DFT results

gaseous AlH3(thf)⁺ (doublet, cation of: trihydrido(tetrahydrofuran)aluminium) was studied in ωB97X-D3(BJ), where its maximum H–Al–O valence angle equals 113 deg.